First-principles data

LAK on r2SCAN geometries predicts that monoclinic β-Ga2O3 (C2/m) with 8.33% of the Ga atoms replaced by Sb (3.2×10²¹ cm⁻³) (neutral dopants periodically arranged on Cs sites with 6-fold oxygen coordination, undoped lattice constants from r2SCAN, SOC omitted) (remark: not checked against measurements) has a mean energy of the Sb p level in the conduction band (above the valence band edge) of 6.96 eV, a bottom of the Sb p level in the conduction band (above the valence band edge) of 5.79 eV, a top of the Sb p level in the conduction band (above the valence band edge) of 8.42 eV, a filling of the Sb p level in the conduction band of 0.0 % and a share on Sb of the Sb p level in the conduction band of 32 %.